Simulation summary

With r²SCAN, we obtain for O trapped at a vacancy of Nb in niobium disilicide (NbSi$_{2}$) (space group #180) (remark: not checked against measurements) a log10 of the vacancies per host atom needed to trap half of the O (100 °C) of -22.3, a log10 of the vacancies per host atom needed to trap half of the O (400 °C) of -12.7 and a log10 of the vacancies per host atom needed to trap half of the O (800 °C) of -8.2.